Computed values

When Na₂SnTe₄Zn in I4̄, tetragonal is calculated with HISS+SOC, the computed lowest direct band-gap energy E_dir is 2.154 eV and the directional harmonic mean hole mass ⟨1/m_h*⟩⁻¹ is 0.397 m₀. When Se₂Te₅Zn₇ in R3m, rhombohedral is calculated with PBEsol0+SOC, the computed lowest direct band-gap energy E_dir is 1.805 eV. We ran HSE on MgPbS₃Sn in P3m1, trigonal and found that its computed lowest direct band-gap energy E_dir is 0.974 eV. We ran HSE on KNa₃Te₂ in P4̄m2, tetragonal (in the unit cell of KNa₃Se₂) and found that its computed lowest direct band-gap energy E_dir is 3.415 eV.